First-principles data

an O vacancy in amorphous InGaZnO4 of low density (5.53 g/cm³), 168-atom sample no. 2
functional: HSE06 + transition-state theory with r²SCAN prefactors
remark: a learned potential made the glass; not checked against measurements
Arrhenius activation energy of the defect diffusivity (q = +2, 100–400 °C): 1.53 eV
log10 of the Arrhenius prefactor of the diffusivity in cm²/s for charge +2 between 100 and 400 °C: -2.5